Nd3HO4 (Pmma) was studied in r²SCAN, where its mass density equals 7.09 g cm⁻³ and its energy relative to competing phases equals 55 meV/atom. orthorhombic AgCrSbS4 (Imma, no. 74) was studied in r²SCAN, where its magnetization M equals 0.30 μB/atom. Within PBEsol, at 300 K with vibrations, hexagonal PrAcI6 (P-6, no. 174) is found to have a finite-temperature volume V at 300 K (DFT-PBEsol, vibrations included) of 39.66 Å³ per atom. orthorhombic Pb3W2Tc2O13 (Fmm2, no. 42) was studied in r²SCAN+U, where its E_f equals -1.77 eV/atom. Within PBE, orthorhombic LaMn3Si2 (Imma, no. 74) is found to have a theoretical band gap of 0.00 eV. orthorhombic RbSrF3 (Pnma, no. 62) was studied in r²SCAN, where its volume equals 18.8 Å³ per atom. Within r²SCAN+U, triclinic NaMnB2O5 (P-1, no. 2) is found to have an E_f of -2.42 eV/atom. Within PBE, tetragonal ordered Zr0.2Ti0.8C (I4/m, no. 87) is found to have an E_f of -0.78 eV/atom.